crystal  system  functional  net spin on all the Mg atoms [electrons]  net spin on all the O atoms [electrons]  net spin on all the Pd atoms [electrons]
rock-salt magnesia  palladium-on-magnesium substitution (Pd(Mg)), charge 0, spin 1, about Oh symmetry  PBEsol on HSE06 geometries  0.03  0.74  1.23